Task: estimate the transition-state theory on optB88-vdW//r2SCAN+rVV10 result for bis(ethylcyclopentadienyl)ruthenium adsorbed on a full inhibitor layer of acetic acid (bound by AcOH + OH* → C2H3O2* + H2O; 6.7 per nm²), less one molecule per cell, on amorphous HfO2 surface with an OH density of 6.7 nm⁻² (1.19 nm² supercell) (remark: not checked against measurements; one patch of a glass that a learned potential made; with estimated vibrations).
Answer: Arrhenius activation energy of molecular desorption (250 °C) 0.75 eV, log10 of the rate constant of molecular desorption in s⁻¹ (150 °C) 9.3, log10 of the rate constant of molecular desorption in s⁻¹ (250 °C) 11.0 and log10 of the rate constant of molecular desorption in s⁻¹ (350 °C) 12.2

Q: What does rev-vdW-DF2 give for the band of the Si-H stretch of SiH bonded to three Si (one mode per cell) at the reacting site before the step SbH3(g) → SbH2* + H* (at two bonded surface atoms (bare Si and bare Si)) on Si(110) slab with H atoms on the remaining surface sites (cell area 1.3 nm²)?
A: The mean length of the stretching bonds is 1.506 Å.

Task: estimate the ωB97M-V/SMD//B3LYP-D4 result for the aqueous cleavage of the Hf-O bond of Hf(OH)3-OHf(OH)3 (a cluster model of HfO2) by acid hydrolysis with H3O⁺ (3 further explicit waters, etchant at 1 mol/L, hydrolysis) (remark: this method missed its lab check; includes the metal's uptake of water; the metal may hold too few waters; forms with a further bridge, which can be much lower, were left out).
Answer: Gibbs energy of the reactant complex relative to the separated reactants (25 °C) -139.5 kJ/mol, Gibbs energy of the transition state relative to the separated reactants (Hf-O breaks, 25 °C) -69.9 kJ/mol and Gibbs energy of the product complex relative to the separated reactants (25 °C) -89.8 kJ/mol

Task: estimate the harmonic transition-state theory on r2SCAN+rVV10//rev-vdW-DF2 result for the reaction Ru(acac)3* + O* → Ru(acac)2* + CH3C(O)2CHC(CH3)O* on Ru(10-15) (acac: acetylacetonate) (remark: the same calculation in rev-vdW-DF2 missed its lab check on barriers; the saddle is only one stage's, and another may be higher; the barrier may be far too high, as the path may not begin at the reactant's lowest pose; DFT didn't follow the whole path).
Answer: log10 of the forward rate constant in s⁻¹ (200 °C, per site at unit coverages) -10.8, log10 of the forward rate constant in s⁻¹ (300 °C, per site at unit coverages) -6.8, log10 of the forward rate constant in s⁻¹ (400 °C, per site at unit coverages) -4.0 and log10 of the backward rate constant in s⁻¹ (300 °C, per site at unit coverages) -13.7

Q: What does r2SCAN+rVV10 give for atomic O adsorbed on α-cristobalite SiO2(101) with 4.9 Cl per nm² (0.61/nm² coverage) (remark: at best metastable, as a reacted form is lower in r2SCAN+rVV10; a bond of the surface opens)?
A: The deformation energy of the surface is 3.77 eV, the interaction energy of the deformed adsorbate and surface is -4.67 eV, the nonlocal dispersion term of the adsorption energy is -0.09 eV, the zero-point energy change on adsorption is 0.10 eV and the highest harmonic wavenumber of the adsorbate is 952 cm-1.

Task: estimate the BEEF-vdW on rev-vdW-DF2 geometries result for an ordered monolayer of the phosphonic acid C6H2F5O3P (R-PO(OH)2 → RPO3H* + ½ H2, R = pentafluorophenyl) on clean Cu(111) (3.04 molecules per square nanometre, with 1 in the computational cell) (remark: this kind of calculation missed its lab check; such changes were mostly too negative).
Answer: change in work function on coating 0.11 eV

Task: estimate the HSE06 ΔSCF on r2SCAN+rVV10 geometries result for a Si atom (in Cl3Si; bonded to 3 Cl, and to N of the surface) of the adsorbed product of the step N-H* + SiCl4 → N-SiCl3* + HCl on β-Si3N4 (0001) facet functionalized with NH2 at 6.0/nm² and NH at 6.0/nm² (adsorption density 0.67 nm⁻²) (remark: not checked against measurements; the product may have lower forms).
Answer: core-level Si 2p3/2 binding-energy shift (relative to Si bonded to 4 Cl in gaseous SiCl4) -2.82 eV

Task: estimate the r2SCAN with half a core hole result for an O atom (neighbours Zn at 1.89 Å (which has 4 O), Zn at 1.91 Å (3 O), In at 2.07 Å (5 O); 2.46 Å from the defect) at an O vacancy (charge 0; the missing O was bonded to 1 In, 1 Ga and 1 Zn; nearest metals In at 1.4 Å, Ga at 1.6 Å, Zn at 2.3 Å, Zn at 2.8 Å and Zn at 3.0 Å) in glassy InGaZnO4 (remark: such values missed their lab check; a learned potential made the glass).
Answer: shift of the onset of the O K-edge absorption (relative to the same atom without the defect) 0.06 eV and shift of the centroid of the O K-edge absorption (relative to the same atom without the defect) -0.42 eV